Calculated properties

| formula | symmetry | system | theory | result |
|---|---|---|---|---|
| ordered Ta0.5Nb0.5 | Cmmm | - | DFT-PBEsol | lowest zone-center optical phonon frequency (negative if imaginary) 116.9 1/cm |
| ordered Mg0.75Zn0.25O | Pm-3m | - | DFT-r2SCAN | lowest zone-center optical phonon frequency (negative if imaginary) 190.5 1/cm; mean high-frequency relative permittivity 3.434 |
| ZrSi2 | I4/mmm | - | PET-OMAD-S (machine-learned potential) | lowest zone-center optical phonon frequency (negative if imaginary) 183.2 1/cm |
| RbO4Cl | F-43m | fixed CsO4Cl cell | PBEsol+D3(BJ) | lowest zone-center optical phonon frequency (negative if imaginary) -44.04 1/cm |
| SnPb3S4 | Cmmm | at p = 2 GPa | CHGNet 0.3.0 (machine-learned potential) | lowest zone-center optical phonon frequency (negative if imaginary) -31.86 1/cm |
| Sb2Te3 | - | sheet, uniaxial strain of +1.6% parallel to the shortest primitive vector, no Poisson relaxation | DFT-PBE | lowest zone-center optical phonon frequency (negative if imaginary) 44.24 1/cm |
| MoSe2 | - | sheet, fixed MoS2 cell | DFT-PBE | lowest zone-center optical phonon frequency (negative if imaginary) 162.5 1/cm |
| NaLaZr2O6 | Imm2 | +1.2% equibiaxial strain in (001) | DFT-PBEsol | lowest zone-center optical phonon frequency (negative if imaginary) -43.23 1/cm |